First-principles data

GdCrO$_{4}$, (110)-oriented film, about 10 Å thick, with Se for the outermost O; PBEsol; net magnetization: 1.33 μB/atom
CaIrP in I4$_{1}$md, #109, (110) surface plane, 11.7 Å film; HSE06 (remark: doubtful: it includes the strain energy of another functional's geometry); surface formation energy: 1.06 J m-2
ordered Cd$_{0.4}$Zn$_{0.6}$S$_{0.8}$Se$_{0.2}$ in Imm2, #44; optPBE-vdW (remark: doubtful: it includes the strain energy of another functional's geometry); ΔE$_{f}$: -0.79 eV per atom
ordered Mg$_{0.5}$Cd$_{0.25}$Zn$_{0.25}$O in I-42m, #121; PBEsol; elastic Debye temperature θ$_{D}$: 392.0 K
geikielite (MgTiO$_{3}$), Co$_\text{Ti}$ defect, 1 in 8; r²SCAN; total magnetization of the cell: 5 μB; largest on-site spin moment: 3.184 μB
Ga$_{2}$Al$_{2}$N$_{3}$As in Cm, #8, As$_\text{Ga}$ (q = 0) defect (site 3 of 4), 32-atom cell; r²SCAN+SOC; mean density of states in a window of roughly ±0.4 eV centred on E$_{F}$: 0.052 states/eV per atom
Co$_{8}$N in Fm-3m, #225, (111) surface plane, 8.2 Å film; PBEsol; E$_{vac}$ − E$_{F}$: 5.34 eV
ordered Mg$_{0.5}$Zn$_{0.5}$Te in I-42d, #122, (110) surface plane, 6.7 Å film; PBEsol+D3(BJ) (remark: doubtful: it includes the strain energy of another functional's geometry); surface formation energy: 0.62 J m-2
Y$_{3}$NiCu$_{2}$Al$_{3}$ in P-62m, #189, (10-10) surface plane, 18.0 Å film; PET-OMat-S (machine-learned potential); surface formation energy: 1.26 J m-2
Pd5Sn in C2/m; PBEsol; mean density of states in a window of roughly ±0.2 eV centred on E$_{F}$: 0.730 states/eV per atom
ordered PbS$_{0.75}$Se$_{0.25}$ in Pmmm, #47, As$_\text{Se}$ defect, 1 in 4; rVV10; ΔE$_{sub}$: 1.62 eV
AuBi$_{2}$Sb in R-3m, #166, (11-20) surface plane, 10.7 Å film; r²SCAN; surface formation energy: 0.41 J m-2
MgCoCrS4 in Imma; PBEsol+U; largest on-site spin moment: 3.104 μB
Sr$_{4}$Sn$_{2}$PO$_{7}$ in Cm, #8, close pair; MS0 (remark: doubtful: it includes the strain energy of another functional's geometry); pair interaction energy (negative = attractive): -3.834 eV
Ag2PbBr4 in C2/m, (110) surface, 4.2 Å film; r²SCAN; electron affinity χ: 4.59 eV
Mg2GaAl3O8 in R3m, N substituting for O (next to 3 Al and 1 Mg), 1 in 32; HISS; theoretical E$_{LUMO}$ − E$_{HOMO}$: 3.534 eV; total magnetization of the cell: 1 μB; largest on-site spin moment: 0.659 μB